Calculated properties

PBEsol predicts that a neutral cadmium-site vacancy (site 2 of 3) in Cd6S5Se (C2, monoclinic) (36-atom simulation cell, with respect to the elemental phases) (remark: doubtful: it relaxed to a cell whose proportions differ from the given one's by over 8%) has a ΔEf of 3.9 eV. PBEsol gives In2Al3Sb5 (I-4m2, tetragonal) a theoretical maximum gap around the Fermi energy of 0.651 eV and a theoretical electronic gap between occupied and empty levels of 0.651 eV. r²SCAN+SOC gives FeSi2 (P4/mmm) an electronic density of states near the Fermi level (within about 0.4 eV) of 0.383 states/eV per atom. PBEsol gives the (10-10) surface of LaRu2NiGa4 (R-3m) (3.6 Å film) a work function φ of 3.8 eV. r²SCAN+D3(BJ) predicts that a sheet of CuC4NH3I (P-1) (1 layer) has a cleavage energy Ecl of 0.3 J/m². PBEsol gives a (101)-cut slab of Pt4Ag (≈10-Å-thick layer, film plane {531} in the underlying cubic frame) a lattice parameter a of 4.833 Å, a lattice parameter b of 4.833 Å, a mean distance to the closest neighbouring atom of 2.651 Å and a thickness between the outermost atoms of 8.808 Å. r²SCAN+SOC predicts that Hf8Si (I4/mmm) has an electronic density of states near the Fermi level (within about 0.2 eV) of 0.906 states/eV per atom. PBEsol gives the (110) CrRh surface (P4/mmm, tetragonal) (5.5 Å thick film) (remark: doubtful) an electronic density of states near the Fermi level (within about 0.2 eV) of 1.571 states/eV per atom, a spin polarisation in the vicinity of the Fermi level of 1.55 % and a maximum site-projected spin moment of 2.457 μ_B.